DFT results

Compound; Space group; Functional; Tuned short-range exact-exchange mixing parameter [%]; Spread Ω of the Wannier function used in the optimal tuning [Å²]
chalcopyrite copper aluminum diselenide; I-42d, No. 122; an optimally tuned hybrid (PBE-based); 27.9; 3.10